DFT results

Formula, Space group, Method, Result, experimental value
hexagonal HfSe, P63/mmc, "phonons alone in PBEsol, at 300 K", electron λ_mfp(300 K) 11.8 nm, -
orthorhombic RbBiMo2O8, Pccm, r²SCAN+rVV10, magnetic moment per atom 0.0 μB/atom, -
tetragonal Li2BaGeS4, I-42m, r²SCAN+rVV10, D_calc 3.28 g/cm3; cohesive energy (E_coh) 4.19 eV per atom, "density = 3.303 g/cm³ (tetragonal, calculated from X-ray cell)"
orthorhombic Cd(SCN)2, Pnnm, DFT (r2SCAN), average volume per atom 21 Å^3/atom, -
rhombohedral LaYON, R3m, DFT (r2SCAN), r2SCAN resistivity of a square wire of width 8 nm at 300 K 47.4 μΩ-cm, -
trigonal Zr3CN2, P-3m1, DFT (r2SCAN), "r2SCAN plasma frequency 7.15 eV; r2SCAN resistivity of a square wire of width 8 nm at 300 K 27.1 μΩ-cm; r2SCAN electron-phonon resistivity at 77 K in the Ziman approximation 1.21 μΩ-cm; phonon-limited temperature coefficient of resistivity α (300 K) 0.45 % per K; τ_Drude (300 K, r2SCAN) 6.1 fs; ratio of the largest to the smallest principal resistivity calculated with r2SCAN 1.01", -
Tl3ReO5, I4mm, DFT (r2SCAN), maximum eigenvalue of the hole effective-mass tensor 3.04 m_e; splitting between the top two valence bands at the VBM 0.34 eV; minimum interband spacing to the next-higher band over near-edge electron states 0.79 eV; smallest energy separation to the next band among states near the valence band maximum 0.13 eV; abs(Ec↑ − Ec↓) 0.00 eV; absolute VBM offset between spin channels 0.00 eV, -
rhombohedral Na3Ag3Sb2, R-3m, hybrid DFT (HSE06), calculated minimum direct energy gap 0.97 eV, -
orthorhombic Mg2TiO4, Cmmm, G0W0@r²SCAN, "smallest vertical quasi-particle gap at the G₀W₀ level with an r²SCAN reference 5.59 eV; energy difference between the lowest direct and fundamental quasiparticle gaps (G₀W₀, r²SCAN starting point) 0.12 eV", -
trigonal CsCuCd3S4, P3m1, r²SCAN+rVV10, enthalpy of formation -0.8 eV per atom, -
trigonal LiThCuP2, P3m1, DFT (r2SCAN), average volume per atom 19 Å^3/atom, -
CaLaOs4Si4, P4/mmm, r²SCAN+rVV10, D_calc 10.08 g/cm3; ΔE vs. competing phases 8 meV/atom; cohesive energy (E_coh) 6.66 eV per atom; total density of states (TDOS) at EF 0.56 per eV per atom, -
1T-CoTe2, -, DFT (PBEsol), superconducting coherence length in the clean limit 874 nm; λ⟨ω²⟩ 122 meV²; London magnetic penetration depth of the defect-free crystal 50 nm; Allen–Dynes logarithmic average frequency 11.7 meV, -
monoclinic Cs2Li2HfTe4, C2/m, hybrid DFT (HSE06), calculated E_gap 1.1 eV, -
tetragonal TlInSe2, I4/mcm, a fit to the RPA's screening (on r²SCAN's bands), screening wave vector 1.21 Å⁻¹, -
orthorhombic Nb3Re, Immm, DFT (r2SCAN), magnetic moment per atom 0.0 μB/atom, -